DFT results

| Compound | Space group | System | Method | Remark | Surface energy per unit area [J/m^2] |
|---|---|---|---|---|---|
| Th2Zn17-type Sm2Fe15Al2 | R-3m | (11-20) surface | r²SCAN | - | 1.87 |
| Be2Ge2AsP3 | C2 | (11-1) surface | r²SCAN+rVV10 | - | 1.21 |
| double perovskite BiYBa₂O₆ (110) | - | - | r²SCAN+rVV10 | - | 1.38 |
| Co2Ni5 | C2/c | (010) surface | r²SCAN+rVV10 | - | 2.66 |
| monoclinic arsenic monoselenide (As₄Se₄) | P2₁/c | (121̄) surface plane | r²SCAN+rVV10 | - | 0.21 |
| Mg7Zn16BeS24 | Pm | (10-1) surface | r²SCAN | - | 0.53 |
| hexagonal Ti-Zn-Ga compound Ti₆ZnGa (101̄0) | P6̄m2 | - | r²SCAN | - | 1.91 |
| triclinic silver zinc indium sulfide (AgZn₃InS₅) | P1 | (011̄) surface plane | r²SCAN | - | 0.45 |
| monoclinic calcium hafnium nitride (CaHf₄N₆) | C2/m | (100) surface plane | r²SCAN | - | 0.99 |
| cubic Tb-Th compound TbTh₃ (221) | Pm3̄m | - | r²SCAN | - | 1.14 |
| rhombohedral titanium mercury carbide (Ti₅Hg₂C₃) | R3̄m | (0001) surface plane | GGA-PBEsol | - | 1.70 |
| monoclinic zirconium vanadium oxide (ZrVO₄) | P2/c | (111̄) surface plane | r²SCAN+U+rVV10 | - | 1.25 |
| monoclinic tetraphosphorus octaoxide (P₄O₈) | C2/c | (021) surface plane | r²SCAN+rVV10 | - | 0.20 |
| orthorhombic Th-Au-Al compound ThAuAl₂ (112) | Cmcm | - | r²SCAN | - | 1.07 |
| monoclinic silver gallium aluminum oxide (Ag₂GaAlO₄) | P2/c | (121̄) surface plane | r²SCAN | - | 0.89 |
| tetragonal Y-Ru-Au compound Y₃Ru₂Au (001) | P4/mmm | - | r²SCAN | - | 1.20 |
| tetragonal Cd₄TeSe₂S (001) | I4̄2m | - | r²SCAN+rVV10 | - | 0.56 |
| ScAl2 | Cmmm | (151) surface | r²SCAN | - | 1.45 |
| orthorhombic Sm-Mg-Pt compound SmMg₂Pt (001) | Cmcm | - | r²SCAN | - | 0.97 |
| orthorhombic praseodymium rhodium silicide (PrRhSi₂) | Cmcm | (061) surface plane | r²SCAN | - | 1.41 |
| orthorhombic samarium gallium sulfide (Sm₃GaS₆) | Cmc2₁ | (021) surface plane | r²SCAN | - | 0.60 |
| trigonal strontium iridium oxide (SrIr₂O₆) | P3̄1m | (0001) surface plane | r²SCAN | may be polar | 1.08 |
| monoclinic Nb-W compound NbW₄ (111̄) | C2/m | - | r²SCAN | - | 3.78 |
| rhombohedral hafnium niobium nitride (Hf₄NbN₅) | R3̄m | (011̄2) surface plane | r²SCAN | - | 1.82 |